Simulation summary

Task: estimate the r2SCAN result for a Ga dangling bond (backed by three As) with added H near the interface of Al2O3 on In0.5Ga0.5As(110) (0.8 Å into the In0.5Ga0.5As from interface 2, the lower (110) face of In0.5Ga0.5As against Al2O3) (remark: one site in one model; a lower structure may be missing; not checked against measurements).
Answer: binding energy (positive if bound) relative to interstitial H 8.0 Å into the In0.5Ga0.5As (Fermi level at the VBM of In0.5Ga0.5As) 0.69 eV, binding energy (positive if bound) relative to interstitial H 8.0 Å into the In0.5Ga0.5As (Fermi level at mid-gap of In0.5Ga0.5As) 0.88 eV and binding energy (positive if bound) relative to interstitial H 8.0 Å into the In0.5Ga0.5As (Fermi level at the CBM of In0.5Ga0.5As) 1.07 eV